compound, symmetry, method, largest lasting magnetic moment of any d shell in the paramagnetic regime [Bohr magnetons], largest instantaneous d-electron local moment [Bohr magnetons]
InCrFBr₂, "P4/mmm, no. 123", PBEsol+DMFT, 3.914, 3.951